DFT results

- Ba<sub>4</sub>Cl<sub>2</sub>Ge<sub>3</sub>S<sub>9</sub> (No. 173): vdW-DF3-opt2 formation energy from the elements -1.49 eV atom⁻¹
- CoSc<sub>2</sub> (No. 140): DFT (PBE) unit-cell edge length c 5.634 Å [expt.: a = 6.375, c = 5.616 Å (CuAl2 type)]